Computed values

1. Ba2HfTaO6 [No. 225], K_Ba, 1 in 8: r²SCAN substitutional energy 0.56 eV
2. hexagonal WSi2 [No. 180], Y_W, 1 in 9: GGA-PBEsol substitutional energy 1.00 eV
3. Ni2CuZn5 [No. 139], Li_Cu, 1 in 4: r²SCAN substitutional energy -0.14 eV
4. ScZrP2 [No. 166], Ta_Zr, 1 in 7: PET-OMat-S (machine-learned potential) substitutional energy 1.74 eV
5. V7Ir [No. 139], Mn_V (site 2 of 3), 1 in 28: r²SCAN substitutional energy -0.05 eV
6. Sc5Ga2Si [Fmmm], Nb substituting for Sc (11-fold site), 1 in 20: GGA-PBEsol substitutional energy 0.74 eV
7. Sc5AlN6 [No. 164], Y_Sc (site 3 of 3), 1 in 20: GGA-PBEsol substitutional energy 1.20 eV
8. Sr2Ag3ZnAl4 [No. 21], Cd_Ag (4-fold site), 1 in 9: GGA-PBEsol substitutional energy 0.13 eV
9. Zr3Pt5 [No. 123], Na_Zr (14-fold site), 1 in 12: r²SCAN (remark: doubtful) substitutional energy 2.89 eV
10. BaSrCaFeO6 [F-43m], Mg substituting for Ca, 1 in 4: GGA-PBEsol substitutional energy 0.69 eV
11. LaY4In5 [No. 123], Zr_Y (site 1 of 2), 1 in 16: HSE (remark: doubtful: it includes the strain energy of another functional's geometry) substitutional energy 1.00 eV
12. HgO [No. 154], Fe_Hg, 1 in 12: rVV10 substitutional energy -1.15 eV
13. CaC2-type YC2, Na_Y, 1 in 8: DFT-LDA (remark: doubtful: it includes the strain energy of another functional's geometry) substitutional energy 3.23 eV
14. Nb6WZn [I4/mmm], Ga substituting for Zn, 1 in 4: PET-OMAD-S (machine-learned potential) substitutional energy -0.59 eV
15. Ca4Bi6O13 [No. 6], Na_Ca, 1 in 8: GGA-PBEsol substitutional energy 4.33 eV
16. Pd2B [No. 58], Cd_Pd, 1 in 16: GGA-PBEsol substitutional energy 1.32 eV
17. CaSb2 [No. 70], Bi_Sb (next to 4 Ca and 8 Sb), 1 in 16: HSE (remark: doubtful: the cells may differ in a second way, such as a distortion that only some of them made, so their differences needn't come from the stated change) substitutional energy 0.05 eV
18. HfV6Ge6 [No. 191], W_V, 1 in 18: HSE (remark: doubtful: it includes the strain energy of another functional's geometry) substitutional energy 1.14 eV
19. Hf3Ge2 [No. 127], Re_Ge, 1 in 12: MACE-MPA-0 (machine-learned potential) substitutional energy 1.89 eV
20. SrAgCu [I-4m2], Pd substituting for Cu, 1 in 10: MACE-MPA-0 (machine-learned potential) substitutional energy -0.82 eV
21. δ′-Ti2N [I41/amd], Rh substituting for Ti, 1 in 20: r²SCAN substitutional energy 2.20 eV
22. As2O3 [No. 5], Pb_As, 1 in 12: r²SCAN+D3(BJ) substitutional energy 1.46 eV
23. Sn2GeSi2 [P-1], Bi substituting for Sn (next to 1 Ge, 2 Si and 1 Sn), 1 in 12: SG4 (remark: doubtful: it includes the strain energy of another functional's geometry) substitutional energy 0.87 eV
24. U2Ni12P7 [P-6], Hf substituting for U (18-fold site), 1 in 4: SevenNet-0 (machine-learned potential) substitutional energy -0.66 eV